Calculated properties

chlorine-covered (111) surface of silicon, reaction SiH4(g) + Cl* → SiH3* + HCl(g) (exchange with a surface group; the two bonds swap partners) at a surface Si atom, simulation box cross-sectional area: 1.15 nm2 by transition-state theory on RPBE//r2SCAN+rVV10 (remark: not checked against measurements; a lower path may exist) => log10 of the reaction rate per free site (s⁻¹) from the gas phase at 1 Torr and 400 °C -33.2, log10 of the reaction rate per free site (s⁻¹) from the gas phase at 1 Torr and 600 °C -24.8, log10 of the reaction rate per free site (s⁻¹) from the gas phase at 1 Torr and 800 °C -19.5, log10 of the reaction rate per free site (s⁻¹) from the gas phase at 1 Torr and 1000 °C -15.8
β-Si3N4(10-10) with NH2 and NH coverages of 4.5 and 4.5 nm⁻², etch step (*N)SiF3 + HF(g) → *NH + SiF4(g) (HF breaking the last Si-N back bond; once the site has reacted with 2 HF; the site also has a dative bond to *NH2), simulation box with 1.32 nm² in-plane area by transition-state theory on HSE06-D3(BJ)//r2SCAN+rVV10 with a CCSD(T) cluster correction (remark: r2SCAN+rVV10 missed its lab check on barriers) => log10 of the reaction rate per free site in s⁻¹ from the gas phase at 1 Torr and 250 °C -2.9, log10 of the reaction rate per free site in s⁻¹ from the gas phase at 1 Torr and 600 °C -0.9, decadic logarithm of the barrier-crossing rate constant in s⁻¹ from the adsorbed state at 25 °C -8.5, decadic logarithm of the barrier-crossing rate constant in s⁻¹ from the adsorbed state at 250 °C 0.5, decadic logarithm of the barrier-crossing rate constant in s⁻¹ from the adsorbed state at 600 °C 5.3
clean GaAs(110) with its in-plane lattice constants changed by −1.5%, reaction PH3(g) → PH2* + H* (dissociative adsorption; PH2 goes to the Ga atom and H to the As atom) at two bonded surface atoms (bare Ga and bare As), slab model with a 1.31 nm² lateral cell by transition-state theory on HSE06-D3(BJ)//r2SCAN+rVV10 (remark: r2SCAN+rVV10 missed its lab check on barriers) => log10 of the reaction rate per free site in s⁻¹ from the gas at 1 Torr and 400 °C -1.6, log10 of the reaction rate per free site in s⁻¹ from the gas at 1 Torr and 550 °C -0.8, log10 of the reaction rate per free site in s⁻¹ from the gas at 1 Torr and 700 °C -0.2, log k (base 10, s⁻¹) referenced to the adsorbed state, T = 400 °C 2.0, log k (base 10, s⁻¹) referenced to the adsorbed state, T = 550 °C 3.9, log k (base 10, s⁻¹) referenced to the adsorbed state, T = 700 °C 5.3
chlorine-covered α-cristobalite SiO2(101) at 4.9 Cl atoms/nm², etch step (*O)3SiCl + H2O(g) → (*O)2SiCl(OH) + *OH (H2O breaking the Si-O back bond), simulation box with 1.63 nm² in-plane area by transition-state theory on HSE06-D3(BJ)//r2SCAN+rVV10 with a ωB97M-V cluster correction (remark: r2SCAN+rVV10 missed its lab check on barriers) => log10 of the reaction rate per free site in s⁻¹ from the gas phase at 1 Torr and 25 °C -18.0, log10 of the reaction rate per free site in s⁻¹ from the gas phase at 1 Torr and 250 °C -9.4, log10 of the reaction rate per free site in s⁻¹ from the gas phase at 1 Torr and 600 °C -4.6, decadic logarithm of the barrier-crossing rate constant in s⁻¹ from the adsorbed state at 25 °C -11.2, decadic logarithm of the barrier-crossing rate constant in s⁻¹ from the adsorbed state at 250 °C -1.7
pristine β-Mo2N(001), etch step *Mo + *NH2 + HF(g) → *Mo-F + NH3(g) (HF turning NH2 into NH3; once the site has reacted with 2 HF), periodic surface cell, 1.44 nm² in area by transition-state theory on rev-vdW-DF2//r2SCAN+rVV10 (remark: not checked against measurements; a barrierless path may exist; a higher saddle may lie on the way; its electronic state is in doubt; r2SCAN+rVV10's magnetism here may be an artefact; the products lie above the transition state; the surface is metastable, as it has a lower form) => log10 of the reaction rate per free site (s⁻¹) from the gas at 1 Torr and 600 °C 4.6, common logarithm of the elementary-step rate constant in s⁻¹ at 25 °C, referenced to the adsorbed state 5.9, common logarithm of the elementary-step rate constant in s⁻¹ at 250 °C, referenced to the adsorbed state 9.0, common logarithm of the elementary-step rate constant in s⁻¹ at 600 °C, referenced to the adsorbed state 10.7
clean InAs(001)-β2(2×4), reaction PH3(g) → PH2* + H* (dissociative adsorption) at the two atoms of one dimer (bare As and bare As), the dimer is a top one, 2.96 nm² cell by transition-state theory on rev-vdW-DF2//r2SCAN+rVV10 (remark: r2SCAN+rVV10 missed its lab check on barriers) => log10 of the reaction rate per free site in s⁻¹ from the gas at 1 Torr and 400 °C -3.3, log10 of the reaction rate per free site in s⁻¹ from the gas at 1 Torr and 550 °C -2.0, log10 of the reaction rate per free site in s⁻¹ from the gas at 1 Torr and 700 °C -1.1, log k (base 10, s⁻¹) referenced to the adsorbed state, T = 400 °C 3.0, log k (base 10, s⁻¹) referenced to the adsorbed state, T = 550 °C 4.8, log k (base 10, s⁻¹) referenced to the adsorbed state, T = 700 °C 6.0
hydroxylated rutile-phase SnO2(110) bearing 4.7 terminal and 4.7 bridging OH groups per nm², reaction O-GaEt2* + H2O → O-GaEt(OH)* + C2H6 (co-reactant's ligand exchange; following O-H* + GaEt3 → O-GaEt2* + C2H6; the grafted Ga is bonded to one O and one OH of the surface), slab model with a 1.29 nm² lateral cell by transition-state theory on rev-vdW-DF2//r2SCAN+rVV10 (remark: r2SCAN+rVV10 missed its lab check on barriers; sensitive to the slab's thickness) => log10 of the reaction rate per free site in s⁻¹ from the gas at 1 Torr and 100 °C -5.0, log10 of the reaction rate per free site in s⁻¹ from the gas at 1 Torr and 200 °C -3.6, log10 of the reaction rate per free site in s⁻¹ from the gas at 1 Torr and 300 °C -2.6, log10 of the reaction rate per free site in s⁻¹ from the gas at 1 Torr and 400 °C -1.9, log k (base 10, s⁻¹) referenced to the adsorbed state, T = 100 °C -3.2, log k (base 10, s⁻¹) referenced to the adsorbed state, T = 200 °C 0.1
InF3 (01-12), ligand transfer F* + SiCl4 → Cl* + SiFCl3, which hands Cl to a top In atom (originally bonded to 6 F; already with 2 Cl in place of as many F), periodic surface cell, 1.17 nm² in area by transition-state theory on rev-vdW-DF2//r2SCAN+rVV10 (remark: r2SCAN+rVV10 missed its lab check on barriers; a higher saddle may lie on the way; the saddle covers only a later part of the step) => log10 of the reaction rate per free site (s⁻¹) from the gas at 1 Torr and 150 °C -11.4, log10 of the reaction rate per free site (s⁻¹) from the gas at 1 Torr and 250 °C -9.0, log10 of the reaction rate per free site (s⁻¹) from the gas at 1 Torr and 350 °C -7.3, common logarithm of the elementary-step rate constant in s⁻¹ at 150 °C, referenced to the adsorbed state -2.9, common logarithm of the elementary-step rate constant in s⁻¹ at 250 °C, referenced to the adsorbed state 0.1, common logarithm of the elementary-step rate constant in s⁻¹ at 350 °C, referenced to the adsorbed state 2.1